Calculated properties

When Nb2 S5 Te3 W2 (#156) is calculated with HISS, the density of states within about 0.4 eV of the Fermi level is 0.360 states/eV per atom.